an O vacancy near the interface between amorphous Al2O3 and monolayer WSe2, Al2O3 on top (a-Al2O3 side, 5.8 Å from interface 1, site with 4 Al nearest neighbors) was studied in r2SCAN+rVV10 (remark: one site in one model; shallow levels aren't counted; a lower structure may be missing), where its equilibrium defect charge for any Fermi-level position within the band gap of monolayer WSe2 equals 2 e.
an O vacancy with 2 La in place of 2 Hf beside it near the interface of amorphous HfO2 on monolayer WSe2 (d_int = 2.0 Å (in a-HfO2, from interface #1)) was studied in r2SCAN+rVV10 (remark: one site in one model; shallow levels aren't counted), where its equilibrium defect charge for any Fermi-level position within the band gap of monolayer WSe2 equals 0.00 e.